| Formula | Method | Remark | Result |
|---|---|---|---|
| amorphous In–Mg–Al–O (28.2 at.% In, 7.5 at.% Mg, 5.8 at.% Al and 58.5 at.% O) | r2SCAN+rVV10 | a learned potential made the glass; this method failed its lab check; its conductivities tend to be low | κ_AF at 100 K 0.417 W m⁻¹ K⁻¹; κ_AF at 150 K 0.563 W m⁻¹ K⁻¹; κ_AF at 200 K 0.667 W m⁻¹ K⁻¹; κ_AF at 250 K 0.738 W m⁻¹ K⁻¹; κ_AF at 400 K 0.847 W m⁻¹ K⁻¹; κ_AF at 500 K 0.879 W m⁻¹ K⁻¹ |
| amorphous Sn–In–Si–O (18.5 at.% Sn, 13.5 at.% In, 3.6 at.% Si and 64.4 at.% O) | r2SCAN+rVV10 | a learned potential made the glass; this method failed its lab check; its conductivities tend to be low | κ_AF at 100 K 0.407 W m⁻¹ K⁻¹; κ_AF at 150 K 0.538 W m⁻¹ K⁻¹; κ_AF at 200 K 0.628 W m⁻¹ K⁻¹; κ_AF at 250 K 0.691 W m⁻¹ K⁻¹; κ_AF at 400 K 0.789 W m⁻¹ K⁻¹; κ_AF at 500 K 0.819 W m⁻¹ K⁻¹ |
| amorphous Zr81Y19 oxide | r2SCAN+rVV10 | a learned potential made the glass; this method failed its lab check; its conductivities tend to be low | κ_AF at 600 K 1.17 W m⁻¹ K⁻¹ |
| amorphous Zn–Sn–Ga–O (21.4 at.% Zn, 11.7 at.% Sn, 8.8 at.% Ga and 58.1 at.% O) | r2SCAN+rVV10 | a learned potential made the glass; this method failed its lab check; its conductivities tend to be low | κ_AF at 100 K 0.461 W m⁻¹ K⁻¹; κ_AF at 150 K 0.606 W m⁻¹ K⁻¹; κ_AF at 200 K 0.703 W m⁻¹ K⁻¹; κ_AF at 250 K 0.770 W m⁻¹ K⁻¹; κ_AF at 400 K 0.872 W m⁻¹ K⁻¹; κ_AF at 500 K 0.903 W m⁻¹ K⁻¹ |
| amorphous Hf–Ta–Al–Zr–O (23.6 at.% Hf, 4 at.% Ta, 3.3 at.% Al, 2.3 at.% Zr and 66.8 at.% O) | r2SCAN+rVV10 | a learned potential made the glass; this method failed its lab check; its conductivities tend to be low | κ_AF at 600 K 0.986 W m⁻¹ K⁻¹ |
| amorphous Hf–Mg–O (28.1 at.% Hf, 7.9 at.% Mg and 64 at.% O) | r2SCAN+rVV10 | a learned potential made the glass; this method failed its lab check; its conductivities tend to be low | κ_AF at 600 K 1.01 W m⁻¹ K⁻¹ |
| amorphous Sn–Zn–O (24.2 at.% Sn, 13.6 at.% Zn and 62.1 at.% O) | r2SCAN+rVV10 | a learned potential made the glass; this method failed its lab check; its conductivities tend to be low | κ_AF at 600 K 0.924 W m⁻¹ K⁻¹ |
| amorphous Ti–Nb–Lu–O (20.3 at.% Ti, 7.9 at.% Nb, 4.6 at.% Lu and 67.2 at.% O) | r2SCAN+rVV10 | a learned potential made the glass; this method failed its lab check; its conductivities tend to be low | κ_AF at 100 K 0.428 W m⁻¹ K⁻¹; κ_AF at 150 K 0.617 W m⁻¹ K⁻¹; κ_AF at 200 K 0.757 W m⁻¹ K⁻¹; κ_AF at 250 K 0.858 W m⁻¹ K⁻¹; κ_AF at 400 K 1.03 W m⁻¹ K⁻¹; κ_AF at 500 K 1.08 W m⁻¹ K⁻¹ |
| amorphous SbTeS (atomic ratio Sb:Te:S = 21:14:65) | r2SCAN+rVV10 | a learned potential made the glass; this method failed its lab check; its conductivities tend to be low | κ_AF at 100 K 0.147 W m⁻¹ K⁻¹; κ_AF at 150 K 0.160 W m⁻¹ K⁻¹; κ_AF at 200 K 0.166 W m⁻¹ K⁻¹; κ_AF at 250 K 0.169 W m⁻¹ K⁻¹; κ_AF at 400 K 0.173 W m⁻¹ K⁻¹; κ_AF at 500 K 0.174 W m⁻¹ K⁻¹ |
| amorphous Si55C35H10 at 2.130 g/cm³ | r2SCAN+rVV10 | a learned potential made the glass; this method failed its lab check; its conductivities tend to be low | κ_AF at 100 K 0.332 W m⁻¹ K⁻¹; κ_AF at 150 K 0.487 W m⁻¹ K⁻¹; κ_AF at 200 K 0.590 W m⁻¹ K⁻¹; κ_AF at 250 K 0.658 W m⁻¹ K⁻¹; κ_AF at 400 K 0.762 W m⁻¹ K⁻¹; κ_AF at 500 K 0.793 W m⁻¹ K⁻¹ |
| amorphous Zn–Ge–In–O (29.3 at.% Zn, 10.9 at.% Ge, 3.5 at.% In and 56.3 at.% O) | r2SCAN+rVV10 | a learned potential made the glass; this method failed its lab check; its conductivities tend to be low | κ_AF at 600 K 0.779 W m⁻¹ K⁻¹ |
| amorphous Si–La–Al–O–N (25.8 at.% Si, 7.3 at.% La, 5.4 at.% Al, 43 at.% O and 18.4 at.% N) | r2SCAN+rVV10 | a learned potential made the glass; this method failed its lab check; its conductivities tend to be low | κ_AF at 100 K 0.375 W m⁻¹ K⁻¹; κ_AF at 150 K 0.556 W m⁻¹ K⁻¹; κ_AF at 200 K 0.690 W m⁻¹ K⁻¹; κ_AF at 250 K 0.788 W m⁻¹ K⁻¹; κ_AF at 400 K 0.960 W m⁻¹ K⁻¹; κ_AF at 500 K 1.02 W m⁻¹ K⁻¹ |